DFT results

We ran DFT-r2SCAN on Sr₂Pd₂Cu₁₅ (R3̄m, no. 166) and found that its ε′(633 nm) is -8.4 and its absorptive part ε2 of the complex permittivity for 633 nm light is 13.
When Sr₂NiPt₂ (Immm, no. 71) is calculated with DFT-r2SCAN, the ε′(633 nm) is 0.19 and the absorptive part ε2 of the complex permittivity for 633 nm light is 14.
We ran DFT-r2SCAN on Ca₂Au₃Sn (Pmm2, no. 25) and found that its ε′(633 nm) is 0.88 and its absorptive part ε2 of the complex permittivity for 633 nm light is 12.
We ran DFT-r2SCAN on YRhCu (Cmcm) and found that its ε′(633 nm) is 1.1 and its absorptive part ε2 of the complex permittivity for 633 nm light is 18.
When HfZrTi₂P₂ (I4mm, no. 107) is calculated with DFT-r2SCAN, the ε′(633 nm) is -0.82 and the absorptive part ε2 of the complex permittivity for 633 nm light is 21.
We ran DFT-r2SCAN on Y₄PSeS₂ (P2/m, no. 10) and found that its ε′(633 nm) is -3.5 and its absorptive part ε2 of the complex permittivity for 633 nm light is 2.3.
We ran DFT-r2SCAN on Sc₂Mo₃Si₄ (P2₁/c, no. 14) and found that its ε′(633 nm) is 5.0 and its absorptive part ε2 of the complex permittivity for 633 nm light is 21.
When La₂Au₃GaGe₄ (P4̄m2, no. 115) is calculated with DFT-r2SCAN, the ε′(633 nm) is -1.6 and the absorptive part ε2 of the complex permittivity for 633 nm light is 24.
We ran DFT-r2SCAN on TiPdSi (Pnma) and found that its ε′(633 nm) is 0.14 and its absorptive part ε2 of the complex permittivity for 633 nm light is 22.
We ran DFT-r2SCAN on CaRuAl₄ (Pmma, no. 51) and found that its ε′(633 nm) is 8.9 and its absorptive part ε2 of the complex permittivity for 633 nm light is 17.
When CaMg₃Ag₂ (P6₃/mmc, no. 194) is calculated with DFT-r2SCAN, the ε′(633 nm) is -17 and the absorptive part ε2 of the complex permittivity for 633 nm light is 13.
When CuAu₃Zn₄ (R3̄m, no. 166) is calculated with DFT-r2SCAN, the ε′(633 nm) is -11 and the absorptive part ε2 of the complex permittivity for 633 nm light is 6.7.